Computed values

Compound & Case & Method & Result \\
\hline
gaseous Ti(OiPr)4 & name: tetraisopropoxotitanium (TTIP) & ωB97X-D3(BJ) & min. Ti-O distance (centre to ligand) 1.792 Å; longest Ti–O distance from the central atom to a ligand 1.804 Å; minimum bond angle θ(O–Ti–O) 107 °; maximum O–Ti–O valence angle 111 ° \\
gaseous Ti(OMe)3(OiPr) & - & PBE0-D3(BJ) & shortest Ti–O bond distance between the central atom and a ligand 1.792 Å; longest Ti-O bond length, centre to ligand 1.795 Å; intrinsic atomic orbital partial charge on the central titanium 1.50 e; q(Ti) of the central atom from Bader analysis 2.32 e \\
gaseous [Ti(OEt)4]2 & - & PBE0-D3(BJ) & shortest Ti–O bond distance between the central atom and a ligand 1.801 Å; longest Ti-O bond length, centre to ligand 2.121 Å; intrinsic atomic orbital partial charge on the central titanium 1.52 e; q(Ti) of the central atom from Bader analysis 2.35 e; M···M distance (M = central atom) 3.281 Å \\
gaseous Ti(OMe)4(SMe2) & - & PBE0-D3(BJ) & shortest Ti–O bond distance between the central atom and a ligand 1.809 Å; longest Ti-O bond length, centre to ligand 1.832 Å; Ti-S bond length (central atom to ligand) 2.823 Å; intrinsic atomic orbital partial charge on the central titanium 1.48 e; q(Ti) of the central atom from Bader analysis 2.31 e \\
gaseous Ti(OMe)3(OEt) & - & PBE0-D3(BJ) & shortest Ti–O bond distance between the central atom and a ligand 1.785 Å; longest Ti-O bond length, centre to ligand 1.793 Å; intrinsic atomic orbital partial charge on the central titanium 1.50 e; q(Ti) of the central atom from Bader analysis 2.32 e \\